Simulation summary

vapor-phase exchange reaction of RhCl(CO)2 with SiH3N(CH3)2 yielding Rh(N(CH3)2)(CO)2 and SiH3Cl by ωB97X-D3(BJ) -> Rh-Cl distance (reacting bond in the first reactant) 2.24 Å, Rh-Cl Mayer bond order (reacting bond in the first reactant) 0.84, Hirshfeld charge on the Rh in the first reactant 0.27 e, Si-N distance (reacting bond in the second reactant) 1.72 Å, Si-N Mayer bond order (reacting bond in the second reactant) 1.11, Hirshfeld charge on the Si in the second reactant 0.34 e
intermediate in the Rh(SiHCl2)(PF3)2 + HCl channel of the gas-phase RhCl(PF3)2 + SiH2Cl2 reaction, S = 0, its only reacting bonds being the original Rh–Cl and the newly formed Rh–Si by ωB97X-D3(BJ) -> Rh-Cl distance (bond that the reaction breaks) 2.33 Å, Rh-Cl Mayer bond order (bond that the reaction breaks) 0.81, H-Si distance (bond that the reaction breaks) 2.06 Å, H-Si Mayer bond order (bond that the reaction breaks) 0.21, Rh-Si distance (bond that the reaction forms) 2.25 Å, Rh-Si Mayer bond order (bond that the reaction forms) 1.00
pre-reaction complex of the gas-phase protolysis RhCl(CO)2 + CH3OH → Rh(CH3O)(CO)2 + HCl, total electron spin 0 by ωB97X-D3(BJ) -> Rh-Cl distance (bond that the reaction breaks) 2.32 Å, Rh-Cl Mayer bond order (bond that the reaction breaks) 0.70, H-O distance (bond that the reaction breaks) 0.98 Å, H-O Mayer bond order (bond that the reaction breaks) 0.90, Rh-O distance (bond that the reaction forms) 2.14 Å, Rh-O Mayer bond order (bond that the reaction forms) 0.32
gaseous RhCl(PF3)⁻, doublet, anion of: chloro(trifluorophosphine)rhodium by ωB97X-D3(BJ) -> Rh-Cl distance 2.361 Å, Rh-P distance 2.061 Å, Cl-Rh-P angle 179 degrees
vapor-phase ligand metathesis of RhCl3 with Al(CH3)3 giving Rh(CH3)Cl2 and Al(CH3)2Cl by ωB97X-D3(BJ) (remark: a ground state's spin is unsure) -> Rh-Cl distance (reacting bond in the first reactant) 2.16 Å, Rh-Cl Mayer bond order (reacting bond in the first reactant) 1.09, Hirshfeld charge on the Rh in the first reactant 0.47 e
RhCl(CO)2···CH3CH(CH3)OH reactant complex on the gas-phase protonolysis pathway to Rh(CH3CH(CH3)O)(CO)2 + HCl, total electron spin 0 by ωB97X-D3(BJ) -> Rh-Cl distance (bond that the reaction breaks) 2.32 Å, Rh-Cl Mayer bond order (bond that the reaction breaks) 0.70, H-O distance (bond that the reaction breaks) 0.98 Å, H-O Mayer bond order (bond that the reaction breaks) 0.90, Rh-O distance (bond that the reaction forms) 2.14 Å, Rh-O Mayer bond order (bond that the reaction forms) 0.32
the gas-phase protolysis Rh(C2H4)2Cp + HCl → Rh(C2H4)2Cl + CpH by ωB97X-D3(BJ) -> Rh-Cl distance (new bond in the first product) 2.27 Å, Rh-Cl Mayer bond order (new bond in the first product) 0.83, Hirshfeld charge on the Rh in the first product 0.38 e, H-C distance (new bond in the second product) 1.11 Å, H-C Mayer bond order (new bond in the second product) 0.92